DFT results

Mn₄Fe₃Ni (I4/mmm); HSE12s; density of states N(E) averaged over approximately EF ± 0.2 eV 0.110 states/eV per atom; spin polarization near the Fermi level 84.18 %; maximum site-projected spin moment 3.740 μ_B
TiMoSi₆C₈ (R3m), under 5 GPa pressure; DFT (PBEsol); calculated energy band gap 0.00 eV
LiFeO₃ (R3̄); SOGGA; calculated energy band gap 0.79 eV
CoNiAgSb₄ (C2/m), (010) in-plane biaxial strain of -0.5%; r2SCAN meta-GGA; density of states N(E) averaged over approximately EF ± 0.4 eV 0.508 states/eV per atom
FePtPdNi (I4̄m2); EAM (force field); Voigt–Reuss–Hill shear modulus 50.11 GPa; isotropic Young's modulus in the Voigt–Reuss–Hill (VRH) scheme 138.5 GPa; second-order elastic constant C11 258.8 GPa; second-order elastic constant C12 164.6 GPa; second-order elastic constant C13 185.0 GPa; second-order elastic constant C33 196.6 GPa
titanite-type CaGe₂O₅ (C2/c), (100) in-plane biaxial strain of -2.4%; DFT (PBEsol); electron effective mass m* 0.35 mₑ
VNi6Ge6 (P6/mmm); DFT (PBEsol); density 8.452 g/cm³; average nearest-neighbor distance 2.425 Å; length of lattice vector a 4.985 Å; c-axis lattice parameter 7.659 Å; mean distance d_avg of the 20 nearest atoms from the V site 2.999 Å
L12 FePt₃ (Pm3̄m), under 10 GPa pressure; MVS (remark: not the ground state); density of states N(E) averaged over approximately EF ± 0.2 eV 0.611 states/eV per atom; ⟨vF⟩ 4.487 10⁵ m/s; spin polarization near the Fermi level -55.48 %; maximum site-projected spin moment 3.468 μ_B; vs measured: FePt3 (Pm-3m) at ambient pressure: ordered moment 3.3 μB (for Fe)
RbCaClBr₂ (Cmcm), keeping the KCaClBr₂ lattice; DFT (PBEsol); average nearest-neighbor distance 2.860 Å; mean distance d_avg of the 8 nearest atoms from the Rb site 3.353 Å
ordered Ba₀.₂₅Sr₀.₇₅O₂ (Pmm2), +3.38% [001]/[100] shear strain; r2SCAN meta-GGA; calculated minimum direct energy gap 3.212 eV
AlTaO4 (Cmcm); SCAN; calculated minimum direct energy gap 4.643 eV
CaPdAl₂Ge (I4mm); SevenNet-0 (machine-learned potential) (remark: without LO-TO splitting); highest-frequency Γ mode without LO–TO splitting 281 cm-1